DFT (PBEsol) predicts that MnFeNi6 in P4/mmm (at 8 GPa) has a magnetic moment per atom of 1.17 Bohr magnetons per atom.